AgLaO2 (space group P6_3/mmc, No. 194)
functional: DFT-r2SCAN
hole mass in the lightest direction: 3.41 mₑ
hole mass in the heaviest direction: 4.81 mₑ
density-of-states mass of the holes: 19.01 mₑ
holes' distance to the next band at their edge: 0.03 eV
holes' least distance to the next band, among the states near their edge: 0.00 eV
distance from the holes' edge to the other spin's: 0.00 eV